| Compound | Space group | Functional | Result |
|---|---|---|---|
| rhombohedral ordered Mg0.8Zn0.2S | #166 | r2SCAN | lowest Γ-point phonon frequency excluding acoustic modes (imaginary reported as negative) 71.95 1/cm; average electronic part of the relative permittivity 5.426; directionally averaged long-wavelength refractive index 2.329; birefringence n∥ − n⊥ relative to the optic axis -0.028 |
| rhombohedral Tl2SrPbBr6 | #146 | PBEsol | G_Hill 4.55 GPa; VRH Young's modulus 12.70 GPa; maximum zone-centre phonon frequency ω_max of the modelled cell 144.1 1/cm; formation energy referenced to the R3c phases of TlPbBr3 and TlSrBr3 4.537 meV/atom; isotropic Poisson ratio (VRH) 0.396; speed of sound (longitudinal, polycrystalline) 2.245 km s⁻¹ |